* tetragonal Al3AgNiCo (I4/mmm), ordered, space group I4/mmm, 80% unlike pairs: r2SCAN ρ 6.501 g/cm³, average nearest-neighbor distance 2.509 angstrom, lattice constant a 4.053 angstrom, lattice parameter c 19.06 angstrom
* orthorhombic PtMn (Pmma): PBEsol ρ 14.54 g/cm³, average nearest-neighbor distance 2.678 angstrom, lattice constant a 4.448 angstrom, unit-cell parameter b 2.796 angstrom, lattice parameter c 4.590 angstrom, average of the 12 shortest interatomic distances from the Mn site 2.729 angstrom
* orthorhombic Zn8SeTe7 (Pmm2): r2SCAN ρ 5.580 g/cm³, average nearest-neighbor distance 2.599 angstrom, lattice constant a 4.289 angstrom, unit-cell parameter b 8.578 angstrom, lattice parameter c 12.09 angstrom, average of the 4 shortest interatomic distances from the Zn site 2.625 angstrom
* hexagonal Zn3Pt2Y (P6/mmm): PBEsol ρ 11.18 g/cm³, average nearest-neighbor distance 2.672 angstrom, lattice constant a 5.224 angstrom, lattice parameter c 4.244 angstrom, average of the 18 shortest interatomic distances from the Y site 3.249 angstrom
* rock-salt BiLu (Fm-3m), -0.5% [001] uniaxial strain: PBEsol ρ 11.10 g/cm³, average nearest-neighbor distance 3.051 angstrom, min. Lu–1NN distance 3.051 angstrom, maximum first-shell bond length around lutetium 3.068 angstrom, mean lateral strain ε_lat 0.046 %
* monoclinic PtCoBr6 (C2/m), alternating spin-up and spin-down (001) planes: r²SCAN+rVV10 ρ 5.433 g/cm³, average nearest-neighbor distance 2.493 angstrom
* PtBr2 (Pa-3): PBEsol ρ 9.001 g/cm³, average nearest-neighbor distance 2.615 angstrom, lattice constant a 6.398 angstrom, average of the 6 shortest interatomic distances from the Pt site 2.615 angstrom [experiment: PtBr2 (phase not stated): density 6.65 g/cm³ (298 K)]
* cubic ZnMnIn2F6 (Fm-3m), -1% [110] uniaxial strain: PBEsol ρ 5.369 g/cm³, average nearest-neighbor distance 2.227 angstrom, min. Zn–1NN distance 2.046 angstrom, maximum first-shell bond length around zinc 2.057 angstrom, mean lateral strain ε_lat 0.374 %
* EuMg5 (F-43m): PBEsol ρ 2.953 g/cm³, average nearest-neighbor distance 3.180 angstrom, lattice constant a 8.505 angstrom, minimum distance from Mg to any other atom 3.006 angstrom [experiment: EuMg5 (P63/mmc): density 2.7 g/cm³ (X-ray density, X-ray diffraction)]
* rhombohedral Al4CdSb4Te (R3m): PBEsol ρ 4.592 g/cm³, average nearest-neighbor distance 2.676 angstrom, lattice constant a 4.392 angstrom, lattice parameter c 54.23 angstrom, average of the 4 shortest interatomic distances from the Cd site 2.791 angstrom
* hexagonal InN (P-6m2): r2SCAN ρ 8.148 g/cm³, average nearest-neighbor distance 2.365 angstrom, lattice constant a 3.222 angstrom, lattice parameter c 2.921 angstrom, average of the 6 shortest interatomic distances from the In site 2.365 angstrom [experiment: InN (wurtzite, P63mc): density 6810 kg/m³ (300 K)]
* triclinic Cd3PbSe2S2 (P1), ordered, space group P1, 68% unlike pairs: PBEsol ρ 5.939 g/cm³, average nearest-neighbor distance 2.575 angstrom, lattice constant a 7.977 angstrom, unit-cell parameter b 8.239 angstrom, lattice parameter c 8.351 angstrom
* monoclinic Pb5Se5O (C2/m): r2SCAN ρ 7.784 g/cm³, average nearest-neighbor distance 2.711 angstrom, lattice constant a 13.74 angstrom, unit-cell parameter b 5.829 angstrom, lattice parameter c 8.233 angstrom, angle β between the conventional lattice vectors a and c 110.6 °
* AlNi2Cu5 (C2/m): r2SCAN ρ 8.401 g/cm³, average nearest-neighbor distance 2.488 angstrom, lattice constant a 8.110 angstrom, unit-cell parameter b 3.542 angstrom, lattice parameter c 7.070 angstrom, angle β between the conventional lattice vectors a and c 115.9 °
* orthorhombic In4Sb3Se (Pmm2): r2SCAN ρ 6.755 g/cm³, average nearest-neighbor distance 3.004 angstrom, lattice constant a 4.208 angstrom, unit-cell parameter b 7.259 angstrom, lattice parameter c 7.271 angstrom, average of the 6 shortest interatomic distances from the In site 3.030 angstrom
* trigonal Al2Cr3HfC2 (P3m1): r2SCAN ρ 7.014 g/cm³, average nearest-neighbor distance 2.173 angstrom, lattice constant a 2.940 angstrom, lattice parameter c 13.05 angstrom, average of the 3 shortest interatomic distances from the Hf site 2.221 angstrom
* trigonal La2NBr2 (P-3m1): r²SCAN+D3(BJ) ρ 5.706 g/cm³, average nearest-neighbor distance 2.799 angstrom, lattice constant a 3.893 angstrom, lattice parameter c 10.02 angstrom, average of the 6 shortest interatomic distances from the N site 2.645 angstrom
* Rb2NaFeBr6 (Fm-3m): PBEsol (remark: not the ground state) ρ 3.929 g/cm³, average nearest-neighbor distance 2.808 angstrom, lattice constant a 10.72 angstrom, average of the 12 shortest interatomic distances from the Rb site 3.794 angstrom
* rhombohedral Pb4HgSSe4 (R3m): HSE06 ρ 6.301 g/cm³, average nearest-neighbor distance 2.800 angstrom, lattice constant a 4.310 angstrom, lattice parameter c 67.71 angstrom, average of the 4 shortest interatomic distances from the Pb site 2.971 angstrom
* rhombohedral Cd2Cu2PSb (R3m): PBEsol ρ 6.862 g/cm³, average nearest-neighbor distance 2.558 angstrom, lattice constant a 4.147 angstrom, average of the 10 shortest interatomic distances from the Cu site 3.006 angstrom
* tetragonal Ga2NiCo2AuFe2 (P-4m2): PBEsol ρ 10.64 g/cm³, average nearest-neighbor distance 2.515 angstrom, lattice constant a 3.733 angstrom, lattice parameter c 6.991 angstrom, average of the 12 shortest interatomic distances from the Au site 2.643 angstrom
* hexagonal GaFe6Si (P-6m2): r2SCAN ρ 7.588 g/cm³, average nearest-neighbor distance 2.502 angstrom, lattice constant a 5.111 angstrom, lattice parameter c 4.187 angstrom, average of the 12 shortest interatomic distances from the Si site 2.566 angstrom
* La2Fe2O3S2 (I4/mmm), spins alternating (101) planes: PBEsol ρ 6.100 g/cm³, average nearest-neighbor distance 2.261 angstrom
* CaCu5-type LaCo5 (P6/mmm): PBEsol ρ 8.727 g/cm³, average nearest-neighbor distance 2.493 angstrom, lattice constant a 4.929 angstrom, lattice parameter c 3.922 angstrom, average of the 18 shortest interatomic distances from the La site 3.048 angstrom [experiment: density 8 g/cm³ (CaCu5 type), a = 5.108, c = 3.95 Å (degassed, hydrogen removed)]